SevenNet-l3i5 (machine-learned potential) predicts that monoclinic BaLi2SiTe3Se [No. 8] has a bulk modulus B_0 of 27 GPa.

HSE06+D3(BJ) gives trigonal Pt5S3Se5Te2 [No. 156] (-1% isotropic strain within the (0001) plane) (remark: doubtful: it relaxed to a cell whose proportions differ from the given one's by over 8%) a calculated band gap of 0.00 eV.

HSE06+D3(BJ) predicts that rhombohedral Lu2PbI2 [No. 166] (-2.25% isotropic strain within the (0001) plane) (remark: doubtful: the gap is so narrow that the bands may be crossed or inverted) has a calculated lowest direct band-gap energy E_dir of 0.817 eV.

HSE06 gives orthorhombic SnWO5 [No. 38] (using the IrWO5 cell parameters) (remark: doubtful) a calculated band gap of 0.83 eV.

PBEsol predicts that hexagonal Nb3CN2 [No. 189] has a volume per atom of 10.8 Å³ per atom.

HSE06 predicts that tetragonal AuZn2AlTe4 [No. 121] has a Debye temperature from elastic constants of 209.8 K.

PBEsol predicts that tetragonal Ca3AuIn2 [No. 123] has a volume per atom of 25.7 Å³ per atom.

LDA predicts that rhombohedral V6WO12 [No. 148] (remark: doubtful: it includes the strain energy of another functional's geometry) has an E_form of -2.65 eV atom⁻¹.

PBEsol predicts that tetragonal NbPO5 [No. 129] has a direction-averaged optical dielectric constant of 4.166, a directionally averaged long-wavelength refractive index of 2.041 and a birefringence n_∥ − n_⊥ relative to the optic axis of -0.036.

HSE06 gives monoclinic Ag2Ga2SSe3 [No. 5] (+0.8% isotropic strain within the (001) plane) a calculated lowest direct band-gap energy E_dir of 1.561 eV, an energy relative to the unstrained structure of 0.758 meV atom⁻¹ and a mean in-plane stress σ_∥ (positive = tensile) of 0.631 GPa.

SCAN gives rhombohedral BaMg2Au [No. 160] a mean density of states in a window of roughly ±0.2 eV centred on E_F of 0.606 states/eV per atom and a mean Fermi velocity ⟨v_F⟩ of 5.173 10⁵ m/s.

GFN1-xTB (tight binding) predicts that rhombohedral Ga2Al5P7 [No. 160] has a volume per atom of 21.7 Å³ per atom.

HSE06 predicts that tetragonal SrLa2Te2F4 [No. 139] has a calculated lowest direct band-gap energy E_dir of 1.365 eV.

r²SCAN gives trigonal SrMoF6 [No. 149] (+0.8% isotropic strain within the (11-20) plane) a magnetic moment of 0.25 Bohr magnetons per atom.

MACE-MPA-0 (machine-learned potential) predicts that tetragonal MgPd5As [No. 123] has a C44 of 57.72 GPa, a Hill-averaged Poisson ratio of 0.317, an aggregate compressional wave velocity V_P of 4.562 km/s, a polycrystalline transverse sound velocity of 2.359 km/s and a Debye temperature from elastic constants of 311.1 K.

HSE06 predicts that B2 RhIn (-2% isotropic strain within the (001) plane) has a mean density of states in a window of roughly ±0.2 eV centred on E_F of 0.262 states/eV per atom, a mean Fermi velocity ⟨v_F⟩ of 8.214 10⁵ m/s and a mean in-plane stress σ_∥ (positive = tensile) of 0.356 GPa.